triclinic Zn<sub>2</sub>CdCaBr<sub>8</sub> in P-1, No. 2 by HSE06 hybrid DFT (remark: doubtful: it includes the strain energy of another functional's geometry) => ΔE<sub>mix</sub> vs. C2/m CdZnBr<sub>4</sub> and C2/m CaZnBr<sub>4</sub> 2.330 meV per atom